* GaMgLa4 (space group Pm): DFT-r2SCAN electrons per atom (filled shells, Ga 4p) 2.0, band centre from the Fermi level (filled shells, Ga 4p) -1.44 eV